Computed values

compound & space group & functional & result \\
\hline
Tl4HgU3O12 & Im-3m & DFT-r2SCAN & mean net atomic charge of Tl from Bader analysis 0.79 e; mean net atomic charge of Hg from Bader analysis 1.17 e; mean net atomic charge of U from Bader analysis 2.98 e; mean net atomic charge of O from Bader analysis -1.11 e \\
strontium calcium magnesium bromide (SrCa2MgBr8) & P2/m, No. 10 & r2SCAN+rVV10 & mean net atomic charge of Sr from Bader analysis 1.60 e; mean net atomic charge of Ca from Bader analysis 1.57 e; mean net atomic charge of Mg from Bader analysis 1.72 e; mean net atomic charge of Br from Bader analysis -0.81 e \\
intermetallic SrCa2Ag & Pnma, No. 62 & DFT-r2SCAN & mean net atomic charge of Sr from Bader analysis 1.07 e; mean net atomic charge of Ca from Bader analysis 0.88 e; mean net atomic charge of Ag from Bader analysis -2.83 e \\
Ni3Cr2Sb(PO4)6 & R3, No. 146 & r2SCAN+U & mean net atomic charge of Ni from Bader analysis 1.50 e; mean net atomic charge of Cr from Bader analysis 2.00 e; mean net atomic charge of Sb from Bader analysis 3.22 e; mean net atomic charge of P from Bader analysis 3.89 e; mean net atomic charge of O from Bader analysis -1.46 e \\
sodium protactinium hafnium sulfide (Na3PaHf2S6) & C2/m, No. 12 & DFT-r2SCAN & mean net atomic charge of Na from Bader analysis 0.86 e; mean net atomic charge of Pa from Bader analysis 2.02 e; mean net atomic charge of Hf from Bader analysis 1.94 e; mean net atomic charge of S from Bader analysis -1.42 e \\
La8PtZn2 & C2/m & DFT-r2SCAN & mean net atomic charge of La from Bader analysis 0.69 e; mean net atomic charge of Pt from Bader analysis -2.30 e; mean net atomic charge of Zn from Bader analysis -1.60 e \\
C20H40N4P2 & P-1, No. 2 & r2SCAN+rVV10 & mean net atomic charge of C from Bader analysis 0.13 e; mean net atomic charge of H from Bader analysis 0.01 e; mean net atomic charge of P from Bader analysis 1.36 e; mean net atomic charge of N from Bader analysis -1.46 e \\
Cu2ZrSeS2 & C2/m, No. 12 & DFT-r2SCAN & mean net atomic charge of Cu from Bader analysis 0.43 e; mean net atomic charge of Zr from Bader analysis 2.02 e; mean net atomic charge of Se from Bader analysis -0.98 e; mean net atomic charge of S from Bader analysis -0.95 e \\